{"formula": "MgBeZn2Se4", "sg": "No. 121", "xc": "BEEF-vdW", "mean atomic volume [Å^3/atom]": 23.0}
{"formula": "MoIr2Co", "sg": "Cmcm", "case": "+0.75% biaxial strain in the (001) plane", "xc": "PBEsol", "mean atomic volume [Å^3/atom]": 13.4}
{"formula": "CuIn8", "sg": "No. 139", "case": "external pressure of 2 GPa", "xc": "SCAN+rVV10", "mean atomic volume [Å^3/atom]": 22.7}
{"formula": "Ge4SSe2Te", "sg": "I-42m", "xc": "PET-OMat-S (machine-learned potential)", "remark": "doubtful: it relaxed to a cell whose proportions differ from the given one's by over 8%", "mean atomic volume [Å^3/atom]": 30.5}